First-principles data

According to SCAN, CSiO4 [P21] (remark: doubtful: it includes the strain energy of another functional's geometry) has a formation energy of -2.0 eV per atom. Measurements on BaTiO3 (P4mm) find a band gap of 3.3 eV (tetragonal). According to DFT (PBE), tetragonal BaTiO3 [P4mm] has a calculated band gap of 1.8 eV.